Simulation summary

- YSc6InN8 [Pmm2]: DFT-PBE cell volume per atom 12 A^3/atom
- TiGeSi2O8 [Imm2]: DFT-r2SCAN directionally averaged hole effective mass (harmonic mean) 1.443 mₑ